Computed values

Calculations on 1T-lithium titanium disulfide with GGA-PBE yield a ρ of 3.10 g/cc, an E_hull (compound itself excluded from the hull) of -22 meV atom⁻¹, an E_coh per atom of 4.70 eV per atom and an electronic DOS g(EF) of 0.55 per eV per atom.

With r²SCAN+rVV10, we obtain for the orthorhombic ThIrGe₃(201) surface in #65 a specific surface energy of 1.6 J/m2.

Calculations on orthorhombic Hf₂N₂Po in #71 with r²SCAN+rVV10 yield a total magnetic moment per atom of 0.0 Bohr magnetons per atom.

With r²SCAN, we obtain for LaPd in Fm-3m a total magnetic moment per atom of 0.0 Bohr magnetons per atom.

With r²SCAN, we obtain for tetragonal CeNi₂Si₂ in #139 a ρ of 6.78 g/cc, an E_hull (compound itself excluded from the hull) of 15 meV atom⁻¹, an E_coh per atom of 5.33 eV per atom and an electronic DOS g(EF) of 0.74 per eV per atom.

With r²SCAN+rVV10, we obtain for the tetragonal Ba₂SbH(100) surface in #129 a specific surface energy of 0.6 J/m2.

Calculations on tetragonal TiCuGa₂ in #123 with GGA-PBE yield an average volume per atom of 15 A^3/atom.

Calculations on monoclinic Ca₃MgV₂O₉ in #15 with r²SCAN yield a formation enthalpy of -3.0 eV per atom.

Calculations on tetragonal SrFe₂P₂ in #139 with r²SCAN yield a ρ of 4.90 g/cc, an E_hull (compound itself excluded from the hull) of -93 meV atom⁻¹, an E_coh per atom of 4.37 eV per atom and an electronic DOS g(EF) of 0.14 per eV per atom.

Calculations on the tetragonal CsRu₂P₂(112) surface in #123 with r²SCAN+rVV10 yield a specific surface energy of 0.4 J/m2.

With r²SCAN, we obtain for cubic NbTc₂As in #225 a formation enthalpy of -0.2 eV per atom.

Calculations on AcCu5 in Cmcm with r²SCAN yield a total magnetic moment per atom of 0.0 Bohr magnetons per atom.